Computed values

Formula  Case  Method  Remark  Result
Pt 5-atom cluster supported on TiN(111) with a complete O layer occupying the next layer of N sites  lowest-energy non-flat-lying structure  r2SCAN+rVV10  an idealized termination  minimum intra-cluster Pt-Pt bond length 2.46 Å; shortest interatomic distance to O in the surface 2.00 Å; cluster net charge from Bader analysis 0.39 e; net Hirshfeld spin moment of the cluster 0.0 μ_B; cluster adhesion energy referenced to the unrelaxed gas-phase cluster in its supported shape (positive means bound) 3.68 eV
cluster of 6 Pt atoms on Cu(100)  lowest-energy non-flat-lying structure  r2SCAN+rVV10  -  minimum intra-cluster Pt-Pt bond length 2.54 Å; shortest interatomic distance to Cu in the surface 2.45 Å; cluster net charge from Bader analysis -1.84 e; net Hirshfeld spin moment of the cluster 0.0 μ_B; cluster adhesion energy referenced to the unrelaxed gas-phase cluster in its supported shape (positive means bound) 16.98 eV
Pt_6/ZnO(101̄0) (wurtzite, bare surface)  lowest-energy non-flat-lying structure  r2SCAN+rVV10  -  minimum intra-cluster Pt-Pt bond length 2.45 Å; shortest interatomic distance to O in the surface 2.09 Å; cluster net charge from Bader analysis -0.10 e; net Hirshfeld spin moment of the cluster 0.0 μ_B; cluster adhesion energy referenced to the unrelaxed gas-phase cluster in its supported shape (positive means bound) 9.10 eV
Pt_4 cluster on the clean TaC(100) surface  lowest-energy non-flat-lying structure  r2SCAN+rVV10  -  minimum intra-cluster Pt-Pt bond length 2.57 Å; shortest interatomic distance to C in the surface 1.95 Å; cluster net charge from Bader analysis -1.47 e; net Hirshfeld spin moment of the cluster 0.0 μ_B; cluster adhesion energy referenced to the unrelaxed gas-phase cluster in its supported shape (positive means bound) 12.20 eV
cluster of 5 Pt atoms on Ru(0001)  lowest-energy non-flat-lying structure  r2SCAN+rVV10  -  minimum intra-cluster Pt-Pt bond length 2.63 Å; shortest interatomic distance to Ru in the surface 2.54 Å; cluster net charge from Bader analysis -1.15 e; net Hirshfeld spin moment of the cluster 0.0 μ_B; cluster adhesion energy referenced to the unrelaxed gas-phase cluster in its supported shape (positive means bound) 13.85 eV
cluster of 6 Pt atoms on the bare monoclinic HfO₂(1̄11) surface  lowest-energy non-flat-lying structure  r2SCAN+rVV10  -  minimum intra-cluster Pt-Pt bond length 2.51 Å; shortest interatomic distance to O in the surface 2.00 Å; cluster net charge from Bader analysis -0.28 e; net Hirshfeld spin moment of the cluster 0.2 μ_B; cluster adhesion energy referenced to the unrelaxed gas-phase cluster in its supported shape (positive means bound) 8.20 eV